We ran r²SCAN on the N dopant at the O site of amorphous In-Zn-O with cation ratio In:Zn = 5:1 (O site, first coordination shell in the undefected structure: 3 In at 2.04, 2.07, 2.11 Å) (remark: a learned potential made the glass; not checked against measurements, and a related check on crystals missed; one site in one model) and found that its O-vacancy filling reaction energy vs. ½N$_{2}$ (q$_{empty}$ = 0, q$_{filled}$ = -1, E$_{F}$ at CBM, favorable below zero) is 1.94 eV and its O-vacancy filling reaction energy vs. ½N$_{2}$ (q$_{empty}$ = +2, q$_{filled}$ = -1, E$_{F}$ at CBM, favorable below zero) is 2.49 eV.

When the chlorine-on-oxygen substitutional defect in InGaZnO$_{4}$ (amorphous, low density, 5.24 g/cm³) (in place of an O atom that had two Ga neighbors at 1.82 and 1.89 Å and one Zn neighbor at 2.03 Å) is calculated with HSE06 (relaxed in HSE06) (remark: a learned potential made the glass; not checked against measurements; one site in one model), the O-vacancy filling reaction energy vs. ½Cl$_{2}$ (q$_{empty}$ = 0, q$_{filled}$ = +1, E$_{F}$ at CBM, favorable below zero) is -2.77 eV and the O-vacancy filling reaction energy vs. ½Cl$_{2}$ (q$_{empty}$ = +2, q$_{filled}$ = +1, E$_{F}$ at CBM, favorable below zero) is -2.39 eV.

We ran HSE06 (relaxed in HSE06) on N on O's site in amorphous In-Ga-Zn oxide (In:Ga:Zn = 1:4:1) (at an O site originally bonded to Ga at 1.81 Å, Ga at 1.93 Å, Ga at 1.94 Å) (remark: a learned potential made the glass; not checked against measurements, and a related check on crystals missed; one site in one model; includes a lasting rearrangement of the glass) and found that its O-vacancy filling reaction energy vs. ½N$_{2}$ (q$_{empty}$ = 0, q$_{filled}$ = -1, E$_{F}$ at CBM, favorable below zero) is -1.13 eV and its O-vacancy filling reaction energy vs. ½N$_{2}$ (q$_{empty}$ = +2, q$_{filled}$ = -1, E$_{F}$ at CBM, favorable below zero) is -2.19 eV.

When the N dopant at the O site of amorphous Ga-Zn-O with cation ratio Ga:Zn = 1:1 (fourfold O site in the pristine host, with Ga at 1.91 Å and Zn at 1.98, 2.00 and 2.02 Å) is calculated with DD-PBE0 (remark: a learned potential made the glass; not checked against measurements, and a related check on crystals missed; one site in one model), the O-vacancy filling reaction energy vs. ½N$_{2}$ (q$_{empty}$ = 0, q$_{filled}$ = -1, E$_{F}$ at CBM, favorable below zero) is -0.91 eV and the O-vacancy filling reaction energy vs. ½N$_{2}$ (q$_{empty}$ = +2, q$_{filled}$ = -1, E$_{F}$ at CBM, favorable below zero) is -1.20 eV.

When F on O's site in amorphous In-Ga-Zn oxide (In:Ga:Zn = 2:3:1) (at an O site originally bonded to Ga at 1.83 Å, In at 2.01 Å, In at 2.33 Å) is calculated with HISS (remark: a learned potential made the glass; not checked against measurements; one site in one model), the O-vacancy filling reaction energy vs. ½F$_{2}$ (q$_{empty}$ = 0, q$_{filled}$ = +1, E$_{F}$ at CBM, favorable below zero) is -3.26 eV and the O-vacancy filling reaction energy vs. ½F$_{2}$ (q$_{empty}$ = +2, q$_{filled}$ = +1, E$_{F}$ at CBM, favorable below zero) is -5.72 eV.

When a single F-for-O substitution in an amorphous oxide with cation composition In:Ga:Zn = 3:1:2 (in place of an O atom that was bonded to four In atoms at 2.08, 2.16, 2.20 and 2.28 Å) is calculated with HSE06 (remark: a learned potential made the glass; not checked against measurements; one site in one model), the O-vacancy filling reaction energy vs. ½F$_{2}$ (q$_{empty}$ = 0, q$_{filled}$ = +1, E$_{F}$ at CBM, favorable below zero) is -3.97 eV and the O-vacancy filling reaction energy vs. ½F$_{2}$ (q$_{empty}$ = +2, q$_{filled}$ = +1, E$_{F}$ at CBM, favorable below zero) is -4.65 eV.

When a single Cl-for-O substitution in an amorphous oxide with cation composition In:Ga:Zn = 1:3:6 (in place of an O atom that was bonded to four Zn atoms at 1.93, 1.98, 2.00 and 2.11 Å) is calculated with r²SCAN (remark: a learned potential made the glass; not checked against measurements; one site in one model), the O-vacancy filling reaction energy vs. ½Cl$_{2}$ (q$_{empty}$ = 0, q$_{filled}$ = +1, E$_{F}$ at CBM, favorable below zero) is -2.83 eV and the O-vacancy filling reaction energy vs. ½Cl$_{2}$ (q$_{empty}$ = +2, q$_{filled}$ = +1, E$_{F}$ at CBM, favorable below zero) is -3.44 eV.

When F on O's site in amorphous In-Ga-Zn oxide (In:Ga:Zn = 1:1:2) (at an O site originally bonded to Zn at 1.93 Å, Zn at 2.01 Å, In at 2.08 Å, Zn at 2.11 Å) is calculated with HSE06 (remark: a learned potential made the glass; not checked against measurements; one site in one model), the O-vacancy filling reaction energy vs. ½F$_{2}$ (q$_{empty}$ = 0, q$_{filled}$ = +1, E$_{F}$ at CBM, favorable below zero) is -3.55 eV and the O-vacancy filling reaction energy vs. ½F$_{2}$ (q$_{empty}$ = +2, q$_{filled}$ = +1, E$_{F}$ at CBM, favorable below zero) is -4.39 eV.

We ran r²SCAN on a single F-for-O substitution in an amorphous oxide with cation composition In:Ga:Zn = 3:1:1 (fourfold O site in the pristine host, with Ga at 1.87 Å and In at 2.18, 2.25 and 2.30 Å) (remark: a learned potential made the glass; not checked against measurements; one site in one model) and found that its O-vacancy filling reaction energy vs. ½F$_{2}$ (q$_{empty}$ = 0, q$_{filled}$ = +1, E$_{F}$ at CBM, favorable below zero) is -4.95 eV and its O-vacancy filling reaction energy vs. ½F$_{2}$ (q$_{empty}$ = +2, q$_{filled}$ = +1, E$_{F}$ at CBM, favorable below zero) is -4.64 eV.

We ran HSE06 on Cl on O's site in amorphous Ga-Zn oxide (Ga:Zn = 1:5) (at an O site originally bonded to Zn at 1.82 Å, Zn at 2.05 Å, Zn at 2.12 Å, Zn at 2.18 Å) (remark: a learned potential made the glass; not checked against measurements; one site in one model) and found that its O-vacancy filling reaction energy vs. ½Cl$_{2}$ (q$_{empty}$ = 0, q$_{filled}$ = +1, E$_{F}$ at CBM, favorable below zero) is -1.90 eV and its O-vacancy filling reaction energy vs. ½Cl$_{2}$ (q$_{empty}$ = +2, q$_{filled}$ = +1, E$_{F}$ at CBM, favorable below zero) is -2.41 eV.

When the F dopant at the O site of amorphous In-Ga-O with cation ratio In:Ga = 1:2 (on O site, pre-defect bond distances to Ga/In/In = 1.78/2.05/2.12 Å) is calculated with r²SCAN (remark: a learned potential made the glass; not checked against measurements; one site in one model), the O-vacancy filling reaction energy vs. ½F$_{2}$ (q$_{empty}$ = 0, q$_{filled}$ = +1, E$_{F}$ at CBM, favorable below zero) is -4.32 eV and the O-vacancy filling reaction energy vs. ½F$_{2}$ (q$_{empty}$ = +2, q$_{filled}$ = +1, E$_{F}$ at CBM, favorable below zero) is -5.49 eV.

When the Cl dopant at the O site of amorphous In-Zn-O with cation ratio In:Zn = 1:3 (site mean) is calculated with DD-PBE0 (remark: a learned potential made the glass; not checked against measurements), the O-vacancy filling reaction energy vs. ½Cl$_{2}$ (q$_{empty}$ = 0, q$_{filled}$ = +1, E$_{F}$ at CBM, favorable below zero) is -1.61 eV and the O-vacancy filling reaction energy vs. ½Cl$_{2}$ (q$_{empty}$ = +2, q$_{filled}$ = +1, E$_{F}$ at CBM, favorable below zero) is -1.62 eV.

When a single N-for-O substitution in an amorphous oxide with cation composition In:Ga:Zn = 1:3:2 (in place of an O atom that had two Ga neighbors at 1.82 and 1.88 Å and one Zn neighbor at 1.94 Å) is calculated with HSE06 (remark: a learned potential made the glass; not checked against measurements, and a related check on crystals missed; one site in one model), the O-vacancy filling reaction energy vs. ½N$_{2}$ (q$_{empty}$ = 0, q$_{filled}$ = -1, E$_{F}$ at CBM, favorable below zero) is 0.06 eV and the O-vacancy filling reaction energy vs. ½N$_{2}$ (q$_{empty}$ = +2, q$_{filled}$ = -1, E$_{F}$ at CBM, favorable below zero) is -1.26 eV.

When F on O's site in amorphous In-Ga oxide (In:Ga = 3:1) (mean over sites) is calculated with r²SCAN (remark: a learned potential made the glass; not checked against measurements; the sites that gave a value needn't be typical), the O-vacancy filling reaction energy vs. ½F$_{2}$ (q$_{empty}$ = 0, q$_{filled}$ = +1, E$_{F}$ at CBM, favorable below zero) is -4.96 eV.

When F on O's site in amorphous Ga-Zn oxide (Ga:Zn = 2:1) (at an O site originally bonded to Ga at 1.84 Å, Ga at 1.86 Å, Ga at 1.89 Å) is calculated with DD-PBE0 (remark: a learned potential made the glass; not checked against measurements; one site in one model), the O-vacancy filling reaction energy vs. ½F$_{2}$ (q$_{empty}$ = 0, q$_{filled}$ = +1, E$_{F}$ at CBM, favorable below zero) is -3.44 eV and the O-vacancy filling reaction energy vs. ½F$_{2}$ (q$_{empty}$ = +2, q$_{filled}$ = +1, E$_{F}$ at CBM, favorable below zero) is -5.71 eV.

We ran DD-PBE0 on the N dopant at the O site of amorphous In-Ga-O with cation ratio In:Ga = 2:1 (at an O position whose bonds measured 1.92 and 1.93 Å to Ga and 2.12 and 2.17 Å to In before the defect was created) (remark: a learned potential made the glass; not checked against measurements, and a related check on crystals missed; one site in one model) and found that its O-vacancy filling reaction energy vs. ½N$_{2}$ (q$_{empty}$ = 0, q$_{filled}$ = -1, E$_{F}$ at CBM, favorable below zero) is -0.52 eV and its O-vacancy filling reaction energy vs. ½N$_{2}$ (q$_{empty}$ = +2, q$_{filled}$ = -1, E$_{F}$ at CBM, favorable below zero) is -0.66 eV.

When F on O's site in amorphous Ga2O3 (at an O site originally bonded to Ga at 1.85 Å, Ga at 1.85 Å, Ga at 1.96 Å) is calculated with DD-PBE0 (remark: a learned potential made the glass; not checked against measurements; one site in one model), the O-vacancy filling reaction energy vs. ½F$_{2}$ (q$_{empty}$ = 0, q$_{filled}$ = +1, E$_{F}$ at CBM, favorable below zero) is -3.55 eV and the O-vacancy filling reaction energy vs. ½F$_{2}$ (q$_{empty}$ = +2, q$_{filled}$ = +1, E$_{F}$ at CBM, favorable below zero) is -5.95 eV.

We ran HSE06 on substitutional N at the O site in amorphous In$_{2}$O$_{3}$ (mean over 3 sites with 3 In around the replaced O) (remark: a learned potential made the glass; not checked against measurements, and a related check on crystals missed; the sites that gave a value needn't be typical) and found that its O-vacancy filling reaction energy vs. ½N$_{2}$ (q$_{empty}$ = 0, q$_{filled}$ = -1, E$_{F}$ at CBM, favorable below zero) is 1.48 eV and its O-vacancy filling reaction energy vs. ½N$_{2}$ (q$_{empty}$ = +2, q$_{filled}$ = -1, E$_{F}$ at CBM, favorable below zero) is 2.50 eV.

We ran DD-PBE0 on a single N-for-O substitution in an amorphous oxide with cation composition In:Ga:Zn = 3:2:1 (fourfold O site in the pristine host, with Ga at 1.97 Å and In at 2.12, 2.19 and 2.22 Å) (remark: a learned potential made the glass; not checked against measurements, and a related check on crystals missed; one site in one model) and found that its O-vacancy filling reaction energy vs. ½N$_{2}$ (q$_{empty}$ = 0, q$_{filled}$ = -1, E$_{F}$ at CBM, favorable below zero) is 0.01 eV and its O-vacancy filling reaction energy vs. ½N$_{2}$ (q$_{empty}$ = +2, q$_{filled}$ = -1, E$_{F}$ at CBM, favorable below zero) is -0.53 eV.

When the F dopant at the O site of amorphous In-Ga-O with cation ratio In:Ga = 1:1 (in place of an O atom that had two Ga neighbors at 1.84 and 1.85 Å and one In neighbor at 2.18 Å) is calculated with HSE06 (relaxed in HSE06) (remark: a learned potential made the glass; not checked against measurements; one site in one model), the O-vacancy filling reaction energy vs. ½F$_{2}$ (q$_{empty}$ = 0, q$_{filled}$ = +1, E$_{F}$ at CBM, favorable below zero) is -3.97 eV and the O-vacancy filling reaction energy vs. ½F$_{2}$ (q$_{empty}$ = +2, q$_{filled}$ = +1, E$_{F}$ at CBM, favorable below zero) is -4.77 eV.

When a single Cl-for-O substitution in an amorphous oxide with cation composition In:Ga:Zn = 5:1:3 (site mean) is calculated with HSE06 (relaxed in HSE06) (remark: a learned potential made the glass; not checked against measurements; the sites that gave a value needn't be typical), the O-vacancy filling reaction energy vs. ½Cl$_{2}$ (q$_{empty}$ = 0, q$_{filled}$ = +1, E$_{F}$ at CBM, favorable below zero) is -1.35 eV and the O-vacancy filling reaction energy vs. ½Cl$_{2}$ (q$_{empty}$ = +2, q$_{filled}$ = +1, E$_{F}$ at CBM, favorable below zero) is -0.94 eV.

When a single Cl-for-O substitution in an amorphous oxide with cation composition In:Ga:Zn = 2:1:2 (O site with bonds of 1.88 Å to Zn, 2.07 Å to Ga, and 2.16 and 2.34 Å to In before substitution) is calculated with HISS (remark: a learned potential made the glass; not checked against measurements; one site in one model), the O-vacancy filling reaction energy vs. ½Cl$_{2}$ (q$_{empty}$ = 0, q$_{filled}$ = +1, E$_{F}$ at CBM, favorable below zero) is -1.75 eV and the O-vacancy filling reaction energy vs. ½Cl$_{2}$ (q$_{empty}$ = +2, q$_{filled}$ = +1, E$_{F}$ at CBM, favorable below zero) is -1.42 eV.

We ran HSE06 on N on O's site in amorphous In-Ga-Zn oxide (In:Ga:Zn = 2:1:3) (at an O site originally bonded to In at 2.10 Å, In at 2.10 Å, Zn at 2.17 Å, In at 2.26 Å) (remark: a learned potential made the glass; not checked against measurements, and a related check on crystals missed; one site in one model) and found that its O-vacancy filling reaction energy vs. ½N$_{2}$ (q$_{empty}$ = 0, q$_{filled}$ = -1, E$_{F}$ at CBM, favorable below zero) is 0.68 eV and its O-vacancy filling reaction energy vs. ½N$_{2}$ (q$_{empty}$ = +2, q$_{filled}$ = -1, E$_{F}$ at CBM, favorable below zero) is 1.55 eV.

We ran r²SCAN on a single F-for-O substitution in an amorphous oxide with cation composition In:Ga:Zn = 2:1:1 (site mean) (remark: a learned potential made the glass; not checked against measurements) and found that its O-vacancy filling reaction energy vs. ½F$_{2}$ (q$_{empty}$ = 0, q$_{filled}$ = +1, E$_{F}$ at CBM, favorable below zero) is -4.80 eV and its O-vacancy filling reaction energy vs. ½F$_{2}$ (q$_{empty}$ = +2, q$_{filled}$ = +1, E$_{F}$ at CBM, favorable below zero) is -4.48 eV.